Computed values

At the r²SCAN+rVV10 level, Ba₂CuO₂F (space group R3̄m, no. 166) (remark: doubtful) shows a hole effective mass (harmonic mean over directions) of 5.349 m_0. According to hybrid DFT (HSE06), Pb₃STeSe (space group C2/m, no. 12) (remark: doubtful) has a hole effective mass (harmonic mean over directions) of 0.141 m_0. According to DFT (r2SCAN), wurtzite-derived Mg₂PN₃ ((100)-plane biaxial strain: +2.4%, cell clamped out of plane) has a hole effective mass (harmonic mean over directions) of 1.196 m_0, an elastic strain energy of 13.26 meV atom⁻¹ and an avg. in-plane stress (+ = tension) of 8.271 GPa. According to rev-vdW-DF2, SiP2O6F2 (space group P-3) (+0.75% biaxial strain in the (0001) plane) (remark: doubtful) has a hole effective mass (harmonic mean over directions) of 2.741 m_0. According to DFT (r2SCAN), LiVSe₂ (space group R3m, no. 160) ((0001) in-plane biaxial strain of +1.5%) has a hole effective mass (harmonic mean over directions) of 1.194 m_0, an elastic strain energy of 4.175 meV atom⁻¹ and an avg. in-plane stress (+ = tension) of 2.578 GPa. According to DFT-PBEsol, HgPbZnCdS₄ (space group Cm, no. 8) has a hole effective mass (harmonic mean over directions) of 1.073 m_0. At the r²SCAN+D3(BJ) level, C₄H₅N₃O₂ (space group P1, no. 1) (under uniaxial strain of +1.5% in the [100] direction) shows a hole effective mass (harmonic mean over directions) of 1.514 m_0, an elastic strain energy of 0.000 meV atom⁻¹ and a uniaxial tensile stress (negative in compression) of -0.017 GPa. According to AM05, K₃Nb₂S₁₁ (space group C2/c, no. 15) (remark: doubtful) has a hole effective mass (harmonic mean over directions) of 6.300 m_0. At the DFT (r2SCAN) level, SrZnO₂ (space group R3̄m, no. 166) ((101̄0) in-plane biaxial strain of -1%) shows a hole effective mass (harmonic mean over directions) of 1.386 m_0, an elastic strain energy of 1.683 meV atom⁻¹ and an avg. in-plane stress (+ = tension) of -1.363 GPa. At the DFT-PBEsol level, Sr₄ZnCdSi₄O₂S₁₂ (space group P4̄, no. 81) (remark: doubtful) shows a hole effective mass (harmonic mean over directions) of 1.146 m_0. At the vdW-DF level, C6Cl4F8N2O6 (space group P-1) (remark: doubtful) shows a hole effective mass (harmonic mean over directions) of 3.175 m_0. At the rev-vdW-DF2 level, Ge₆SnSe₈ (space group R3̄, no. 148) (+2.4% [11̄00]/[0001] shear strain) (remark: doubtful: the gap is so narrow that the bands may be inverted) shows a hole effective mass (harmonic mean over directions) of 0.970 m_0. According to DFT-PBEsol, Ag₂SiO₃ (space group P2₁2₁2₁, no. 19) (+1.6% strain along [010], no Poisson relaxation) has a hole effective mass (harmonic mean over directions) of 1.713 m_0, an elastic strain energy of 0.837 meV atom⁻¹ and a uniaxial tensile stress (negative in compression) of 1.662 GPa. At the rev-vdW-DF2 level, YbBr₂ (space group P3̄m1, no. 164) (remark: 4f levels left out) shows a hole effective mass (harmonic mean over directions) of 1.101 m_0. According to DFT-PBEsol, Al₅PSb₄ (space group I4̄, no. 82) (at p = 1.5 GPa) has a hole effective mass (harmonic mean over directions) of 0.225 m_0. At the LAK level, Al₇N₂P₅ (space group I4̄m2, no. 119) (using the Ga₇N₂P₅ cell parameters) shows a hole effective mass (harmonic mean over directions) of 0.427 m_0. At the rVV10 level, C₂H₁₄F₄O₅TeZr (space group P1̄, no. 2) (remark: doubtful) shows a hole effective mass (harmonic mean over directions) of 6.933 m_0. At the DFT-PBEsol level, Cd2Zn3Se5 (space group I-4m2) (+3.6% biaxial strain in the (001) plane, other dimensions held) shows a hole effective mass (harmonic mean over directions) of 0.165 m_0, an elastic strain energy of 22.95 meV atom⁻¹ and an avg. in-plane stress (+ = tension) of 3.854 GPa. At the DFT (r2SCAN) level, W₃MoO₁₂ (space group Pmm2, no. 25) (remark: doubtful) shows a hole effective mass (harmonic mean over directions) of 1.612 m_0. At the DFT (r2SCAN) level, Mg5HgS4Te2 (space group P3m1) shows a hole effective mass (harmonic mean over directions) of 0.512 m_0. According to DFT-PBEsol, BaCaMnO4 (space group Fmm2) (remark: doubtful: it relaxed to a cell whose proportions differ from the given one's by over 8%) has a hole effective mass (harmonic mean over directions) of 1.641 m_0 and a maximum site-projected spin moment of 2.537 μB. According to rVV10, FeOCl (space group P2/c, no. 13) (using the FeOBr cell parameters) (remark: doubtful: the gap is so narrow that the bands may be inverted) has a hole effective mass (harmonic mean over directions) of 1.035 m_0. At the DFT (r2SCAN) level, BaRhO₆I (space group P312, no. 149) (remark: doubtful: two programs disagree under PBEsol) shows a hole effective mass (harmonic mean over directions) of 4.226 m_0. According to DFT-PBEsol, Sc₃GaAl₃N₇ (space group R3m, no. 160) (under uniaxial strain of -1% in the [11̄00] direction) has a hole effective mass (harmonic mean over directions) of 0.659 m_0, an elastic strain energy of 1.258 meV atom⁻¹ and a uniaxial tensile stress (negative in compression) of -4.028 GPa. At the DFT (r2SCAN) level, Ba3HfMn2O9 (space group P-3m1) (+1.5% shear strain between [0001] and [11-20]) (remark: doubtful) shows a hole effective mass (harmonic mean over directions) of 1.366 m_0. According to DFT-PBEsol, LiGeN (space group Pnma, no. 62) has a hole effective mass (harmonic mean over directions) of 1.187 m_0. According to DFT-PBEsol, Ba₂Sr₂SnS₅ (space group P1, no. 1) (P1-type order, 56% pairs of dissimilar atoms) (remark: doubtful) has a hole effective mass (harmonic mean over directions) of 0.635 m_0. At the DFT (LDA) level, Mg6SSe2Te3 (space group Pm) shows a hole effective mass (harmonic mean over directions) of 0.632 m_0. At the rVV10 level, C₁₀H₂₀MgO₁₂ (space group P1̄, no. 2) (at p = 1 GPa) (remark: doubtful) shows a hole effective mass (harmonic mean over directions) of 3.938 m_0. At the DFT (LDA) level, Se₂S (space group C2, no. 5) (remark: doubtful) shows a hole effective mass (harmonic mean over directions) of 0.452 m_0. According to DFT (LDA), ScHSSe (space group Cmc2₁, no. 36) has a hole effective mass (harmonic mean over directions) of 0.461 m_0. According to DFT-PBEsol, Mg₂SiS₄ (space group P3̄m1, no. 164) (under uniaxial strain of +1% in the [112̄0] direction) has a hole effective mass (harmonic mean over directions) of 2.169 m_0, an elastic strain energy of 0.325 meV atom⁻¹ and a uniaxial tensile stress (negative in compression) of 0.551 GPa.